Calculated properties

| Formula | Symmetry | Case | Theory | Remark | Result | lab value |
|---|---|---|---|---|---|---|
| hexagonal SrAuSn | P6₃/mmc | - | MACE-MPA-0 (machine-learned potential) | - | K_0 39 GPa | - |
| Mn2HgSeTe2 | Cm | - | HSE | not the ground state | mean atomic volume 31 Å³ per atom | - |
| rhombohedral ZnSnPAs | R3m | - | HSE | - | conduction-band effective mass 0.07 m_e | - |
| tetragonal SiC | P4₂/mnm | -2% uniaxial strain along [100] | HSE | - | calculated lowest direct bandgap 3.678 eV | unstrained SiC (cubic, F-43m): smallest direct gap 6.0 eV (300 K) |
| hexagonal LaY₃ | P6̄m2 | - | GGA-PBEsol | - | Debye temperature (elastic) 201.4 K | - |
| tetragonal ordered TaGe₀.₅Si₁.₅ | P4/nmm | on the lattice of W2GeSi3 | HISS | - | calculated electronic band gap 0.0 eV | unstrained TaGe0.5Si1.5 (alloy): band gap 0 eV (metallic, no gap) |
| Pd4Au3Al | I4/mmm | - | PET-OMat-S (machine-learned potential) | - | lowest ω_opt(Γ) (< 0 if imaginary) 80.56 cm-1 | - |
| rhombohedral HfZrTiS₆ | R3 | - | rVV10 | - | conduction-band effective mass 0.70 m_e | - |
| KAuS3 | C2/c | - | HSE | without LO-TO splitting | ω_max(Γ) 470 cm-1 | - |
| cubic ScZrRuIr | F4̄3m | - | r²SCAN | - | electron-phonon mass enhancement parameter λ 0.154; conduction-electron mean free path at room temperature 28.74 nm | - |
| trigonal CaZn₅Te₆ | P3̄1m | - | TM | - | calculated electronic band gap 0.0 eV | - |
| monoclinic KTlPdCl₃Br | Pm | - | vdW-DF3-opt2 | - | conduction-band effective mass 0.77 m_e | - |
| tetragonal Na₆S₂Se | I4/mmm | - | mTASK | - | conduction-band effective mass 0.39 m_e | - |
| rhombohedral Ta₂Co₃Cu | R3̄m | - | SevenNet-l3i5 (machine-learned potential) | - | K_0 236 GPa | - |
| Sr3GeN3 | R-3 | - | GGA-PBEsol | - | formation energy -0.7 eV atom⁻¹ | - |
| monoclinic ordered Li₂Sn₀.₅Si₀.₅S₃ | Cm | - | r²SCAN | - | conduction-band effective mass 0.90 m_e | - |
| hcp Sr | P6₃/mmc | - | r2SCAN-L | - | N(E) within ~0.2 eV of E_F 1.494 states/eV per atom; average Fermi velocity 2.856 10⁵ m/s | - |
| Ta2V3N5 | P-6m2 | - | r2SCAN+D3(BJ)-ATM | - | mean atomic volume 9 Å³ per atom | - |
| monoclinic Pb₃Sn₃SeS₅ | Cm | +1.5% biaxial strain in the (100) plane | r2SCANh | - | calculated electronic band gap 1.1 eV | - |
| monoclinic Sr₂BaPbS₄ | P2/m | - | rev-vdW-DF2 | doubtful | conduction-band effective mass 0.38 m_e | - |
| YScIn2N4 | I-4m2 | +4.5% biaxial strain in the (001) plane | r²SCAN | - | unit-cell edge length a 4.946 Å; unit-cell parameter c 8.940 Å; calculated density 6.372 g/cm^3; mean NN distance 2.209 Å; shortest N–neighbor distance in the first coordination shell 2.178 Å; d_max from N to its first coordination shell 2.473 Å | - |
| tetragonal AgZnGa₆ | P4/mmm | - | vdW-DF3-opt1 | doubtful: it includes the strain energy of another functional's geometry | formation energy 0.0 eV atom⁻¹ | - |
| tetragonal Ba₂GeO₄ | I4/mmm | -1% uniaxial strain along [001] | rigid-ion Morse (force field) | - | total energy per atom referenced to zero strain 0.693 meV per atom; σ (uniaxial, tension positive) -1.530 GPa | - |
| trigonal Mg₄CdZnO₆ | P3̄m1 | - | r²SCAN | - | unit-cell edge length a 3.033 Å; unit-cell parameter c 15.03 Å; calculated density 5.148 g/cm^3; mean NN distance 2.128 Å; shortest Cd–neighbor distance in the first coordination shell 2.325 Å; d_max from Cd to its first coordination shell 2.325 Å | - |